Task: estimate the PBEsol on HSE06 geometries result for a Cl_O center in cubic Y₂O₃ (charge -1, spin 1, about C1 symmetry, nucleus: Y with 6 O at 2.23 to 2.38 Å, 3.47 Å from the atom with the most spin) (remark: hardly checked against measurements for such a metal; the orbital term is left out, and may be large; the isotropic part lacks core polarization).
Answer: ⁸⁹Y isotropic hyperfine coupling constant -9.53 MHz and A_dip(⁸⁹Y) (A∥ = A_iso + 2A_dip) -1.20 MHz